Simulation summary

Task: estimate the r2SCAN+rVV10 result for acetic acid adsorbed on Mo(110), with half a layer of O in threefold hollows (2×1) (intact molecule, surface coverage 0.89 nm^-2).
Answer: closest bonding distance of adsorbate O to surface Mo 2.18 Å, shortest H-bond donated by the adsorbate (O–H···O, H···acceptor distance) 1.51 Å, maximum change in C–O bond length upon adsorption -0.070 Å, maximum change in O–H bond length upon adsorption 0.069 Å and largest change in C–C bond distance upon adsorption -0.018 Å